{"compound": "Si(100)-(2×1) with Br-saturated dimers (1 Br on each dimer Si)", "system": "one impact of a neutral 25 eV Xe atom, normal incidence at 0 K, aimed 0.1 Å off the highest Si, the path missing an Br 2.1 Å above the top by 0.77 Å and a top-level Si by 0.10 Å, z measured downward from the host's highest atom, negative above it", "method": "r2SCAN molecular dynamics", "remark": "one trajectory, not a mean", "kinetic energy of the projectile (at 66.7 fs) [eV]": 4.44, "kinetic energy of the projectile (at 94.6 fs) [eV]": 2.20, "kinetic energy of the projectile (at 219.3 fs) [eV]": 0.11, "kinetic energy of the projectile (at 345.3 fs) [eV]": 0.40, "kinetic energy of the projectile (at 513.3 fs) [eV]": 1.30, "kinetic energy of the projectile (at 633.3 fs) [eV]": 1.79}
{"compound": "additional F atom in a-Ti42C17N41", "system": "mean of per-cell values, equilibrium occupation probability of 0.5 for the minimum-energy site, ideal gaseous F2", "method": "r2SCAN", "remark": "not checked against measurements; a site's energy may be too low, if the glass itself settled; a cell of the glass isn't fully settled; a most stable site has a host atom moved to another place, and a lower one may have been missed; the glass itself settled at a site, which makes this unsure; a learned potential made the glass", "log10 of the gas pressure in bar (25 °C)": -147.3, "log10 of the gas pressure in bar (100 °C)": -116.0, "log10 of the gas pressure in bar (400 °C)": -60.6}
{"compound": "In2O3 (Ia-3) with Se on 3.12% of the In sites (9.5×10²⁰ cm⁻³)", "system": "periodic array of neutral dopants, site beside 6 O, at the undoped r2SCAN lattice, site symmetry 1, no spin-orbit coupling", "method": "LAK on r2SCAN geometries", "remark": "not checked against measurements; another form is close in energy, and other methods may prefer it", "band velocity relative to the undoped band's (corrected for the array's band folding, at the Fermi surface)": 0.94, "spectral weight kept by the unfolded band (at the Fermi surface) [%]": 90, "share of the band on Se (at the Fermi surface) [%]": 1.5, "share of the band on the replaced atom before doping (at the Fermi surface) [%]": 1.7}
{"compound": "originally bare monoclinic HfO2(-111) on which O has been replaced by 2 Cl at 5.3 per nm²", "system": "recoil ejection of HfCl2 from the surface, E_kick = 19.99 eV away from the surface along its normal, on HfCl2 as a whole incl. bridging ligands, single run, 4 Hf-O and 2 Cl-Hf anchoring bonds, Hf 5.73 Å below the topmost atom, 1.31 nm² cell, 0 K, fragment tracked as kicked atoms with attached ligands, dissociated ones removed", "method": "r2SCAN molecular dynamics", "remark": "may be off, as the trajectory didn't conserve energy well", "rise of the departing fragment (at 363.38 fs) [Å]": 6.53, "rise of the departing fragment (at 404.12 fs) [Å]": 7.01, "rise of the departing fragment (at 448.19 fs) [Å]": 7.52, "rise of the departing fragment (at 492.64 fs) [Å]": 8.02}
{"compound": "the reaction Ti(CH3CH(CH3)O)4* → Ti(CH3CH(CH3)O)3* + CH3CH(CH3)O* on Si-terminated C54-TiSi2(111) precovered with 4.4 I per nm²", "system": "1.82 nm² cell", "method": "r2SCAN+rVV10//rev-vdW-DF2", "remark": "the same calculation in rev-vdW-DF2 missed its lab check on clean surfaces' barriers; the surface itself rearranges; the layer rearranges into a higher form than its reference, and a lower one may exist; only an estimate, as no saddle converged", "activation barrier from the adsorbed reactant [eV]": 0.90}
{"compound": "reaction [Rh(NH3)3(H2O)3]³⁺ + NH3 ⇌ [Rh(NH3)4(H2O)2]³⁺ + H2O in aqueous solution", "method": "r2SCAN-D4/SMD//B3LYP-D4 with no outer waters", "remark": "the same calculation in ωB97M-V/SMD missed its lab check; the method's mean absolute error on like measurements is 10.1 log units", "log10 of the binding constant at 25 °C": 11.3}
{"compound": "Si3H8* dissociation to SiH3SiHSiH3* and H* on the Co/Si-terminated CoSi(100) surface at a preadsorbed PF3 coverage of 4.3 nm⁻²", "system": "A = 1.17 nm²", "method": "harmonic transition-state theory on RPBE//rev-vdW-DF2", "remark": "an adsorbate has partly split; further bonds break past the saddle", "log10 of the backward rate constant in s⁻¹ (300 °C, per site at unit coverages)": 7.3}
{"compound": "transition state of the gas-phase ligand exchange In(CH3)3 + Si(CH3)3(N(CH3)2) → In(N(CH3)2)(CH3)2 + Si(CH3)4", "system": "on the singlet surface", "method": "ωB97X-D3(BJ)", "Si-C distance (forming bond) [Å]": 2.30, "Si-C Mayer bond order (forming bond)": 0.56}